{"compound": "HexSH adsorbed on Ru(0001), with a full layer of H in fcc hollows", "system": "molecular adsorption, coverage 0.99 nm⁻²", "method": "r2SCAN+rVV10", "shortest nonbonded S···Ru distance between adsorbate S and surface Ru [Å]": 3.82}
{"compound": "breakdown of SiFCH₃ already adsorbed on molybdenum (110) into CH₃* and SiF*", "method": "harmonic transition-state theory on r2SCAN+rVV10//rev-vdW-DF2", "remark": "the same calculation in rev-vdW-DF2 missed its lab check on barriers", "log10 of the rate constant of the forward reaction in s⁻¹ at 200 °C": 10.0, "log10 of the rate constant of the forward reaction in s⁻¹ at 300 °C": 10.5, "log10 of the rate constant of the forward reaction in s⁻¹ at 400 °C": 10.9, "log10 kb (s⁻¹ per site, unit coverages) at 300 °C": 3.0}